Calculated properties

A sheet of GaSbTe3 (R3m) (3 layers) was studied in PBEsol+D3(BJ), where its computed E_gap equals 0.0 eV.
A 2D sheet of monoclinic In5GaSe6 (No. 8) (2 layers thick) was studied in PBE+D3(BJ) (remark: doubtful), where its electron affinity equals 4.5 eV.
Within WC, β1-NiZn (P4/mmm) is found to have an electronic density of states near the Fermi level (within about 0.2 eV) of 0.301 states/eV per atom and an average band velocity magnitude at E_F of 7.075 10⁵ m/s.
Within MACE-MPA-0 (machine-learned potential), orthorhombic Li2GaAlO4 (No. 20) is found to have an E_form of -2.5 eV/atom.